First-principles data

Within r2SCAN, a (110) slab of tetragonal NbWO4 (I4_1md, tetragonal) is found to have a specific surface energy of 1.4 J/m².
A (103) slab of tetragonal Sc2RhIr11Sn2B2 (P4/mmm, tetragonal) was studied in r2SCAN, where its specific surface energy equals 2.3 J/m².
Within r2SCAN+rVV10, a (210) slab of tetragonal magnesium telluride (P4_2/mmc, tetragonal) (remark: may be polar) is found to have a specific surface energy of 0.5 J/m².
Within r2SCAN, a (331) slab of cubic LiHfPtAl (F-43m, cubic) is found to have a specific surface energy of 1.3 J/m².
Within r2SCAN, a (100) slab of cubic manganese ditelluride (Fd-3m, cubic) is found to have a specific surface energy of 0.3 J/m².
Within r2SCAN+U, the (110) surface of MnO2 (Pbcn) is found to have a specific surface energy of 1.2 J/m².
A (0001) slab of rhombohedral Na6Cd2O2(O2)3 (R3m, rhombohedral) was studied in r2SCAN+rVV10 (remark: may be polar), where its specific surface energy equals 0.8 J/m².
A (10-14) slab of rhombohedral NaAl(CO3)2 (R-3, rhombohedral) was studied in r2SCAN, where its specific surface energy equals 0.6 J/m².
Within r2SCAN, a (101) slab of orthorhombic Ru5PdGa6 (Immm, orthorhombic) is found to have a specific surface energy of 2.1 J/m².
Within r2SCAN, a (20-1) slab of brannerite-type magnesium metavanadate (C2/m, monoclinic) is found to have a specific surface energy of 0.8 J/m².
A (010) slab of triclinic Cs8Pb3Sn2S4 (P1, triclinic) was studied in r2SCAN+rVV10 (remark: may be polar), where its specific surface energy equals 0.3 J/m².
A (10-2) slab of monoclinic ordered CuI0.75Br0.25 (Pm, monoclinic) was studied in r2SCAN (remark: perhaps lowered by a distortion), where its specific surface energy equals 0.0 J/m².